DFT results

Within rev-vdW-DF2, ZnBeC2N4 (space group C222) is found to have a calculated band gap of 3.01 eV.

cesium platinum germanide (Cs3PtGe4) (space group Pmmn) was studied in r2SCAN+rVV10, from the Fermi surface, where its direction-averaged plasma frequency equals 2.82 eV.

Within r2SCAN+rVV10, lithium barium bromide (Li2BaBr4) (space group I-42m) is found to have an enthalpy of formation of -1.96 eV per atom.

Within r2SCAN, lanthanum iridium germanide (La3Ir4Ge13) (space group Pm-3n) is found to have an average volume per atom of 19.2 A^3/atom.

Within HSE06, rubidium calcium oxide (Rb2CaO2) (space group Ibam) is found to have a calculated band gap of 3.47 eV.

Cs2TeSe3 (space group Cm) was studied in r2SCAN+rVV10, where its ρ equals 4.50 g/cm3, its decomposition energy ΔEd (compound minus competing phases) equals 40 meV/atom and its cohesive energy equals 2.88 eV per atom.

AgSbSe2 (space group C2/c) was studied in HSE06, where its calculated band gap equals 1.60 eV. As measured, AgSbSe2 (Fm-3m) has a band gap of 0.58 eV (298 K).

Within r2SCAN, Li3YBi2 (space group P-3m1) (temperature: 300) is found to have a zero-doping thermoelectric power at room temperature common to the two scattering models of 0 μV K⁻¹.

lithium strontium antimonide (Li4SrSb2) (space group P6_3/mmc) was studied in r2SCAN, where its enthalpy of formation equals -0.89 eV per atom.

Within r2SCAN, averaged at 300 K, InGeSbO6 (space group P312) is found to have a ⟨mh*⟩ of 4.10 mₑ.

Within r2SCAN, LiMg2Au (space group P63/mmc) is found to have an enthalpy of formation of -0.40 eV per atom.

Within G0W0 with spin-orbit coupling, CsLaTe2 (space group R-3m) is found to have a calculated band gap of 2.34 eV.

NbS2ICl (space group P-1) was studied in HSE06, where its calculated band gap equals 2.23 eV.

Na3K3H2Te2 (space group R-3m) was studied in r2SCAN, where its electron band mass equals 0.48 mₑ.

Within r2SCAN, LiBS2 (space group I-42d) is found to have a ρ of 2.30 g/cm3, a decomposition energy ΔEd (compound minus competing phases) of 3 meV/atom and a cohesive energy of 4.34 eV per atom.

rhombohedral AgBiSe2 (space group R-3m) was studied in HSE06, where its enthalpy of formation equals -0.31 eV per atom. Measurements on AgBiSe2 (P-3m1) find a formation enthalpy of -94.1 kJ/mol, or -0.244 eV/atom (298 K, EMF).